First-principles data

crystal; case; method; remark; log10 of the pre-exponential factor for the reaction from the adsorbed state in s⁻¹ at 250 °C; log10 of the rate constant from the adsorbed state in s⁻¹ at 250 °C
model SiOCH: methylated a-SiO2, 2.8 Si-CH3 nm⁻², 1.4 OH nm⁻²; "reaction O-H* + Ru(tmm)(CO)3 → O-Ru(CO)3(tmm·H)* (Ru(tmm)(CO)3 = tricarbonyl(trimethylenemethane)ruthenium) at a full inhibitor layer of (dimethylamino)trimethylsilane (bound by SiMe3(NMe2) + H* → SiC3H9* + C2H7N; 0.7 per nm²), cell footprint 1.45 nm², gas pressure set to 10 Pa"; transition-state theory on r2SCAN+rVV10; "not checked against measurements; one patch of a glass that a learned potential made; the slab may have a lower form; with estimated vibrations"; 13.1; -4.3